fluorinated bixbyite In2O3(111), with 3.4 bridging F per nm², surface In atom (bonded to 5 O, and to 2 O of the adsorbate; 1.5 Å below the adsorbate-free surface's top heavy atom) beside reacted hexafluoroacetylacetone (enol) (split into C5HF6O2 (on In) and H (on O)), coverage 0.56 per nm² / PBEsol ΔSCF on r2SCAN+rVV10 geometries (remark: its lab check passed, but had no case like this; other products may be lower) / XPS chemical shift of In 3d5/2 from the substrate component: 0.67 eV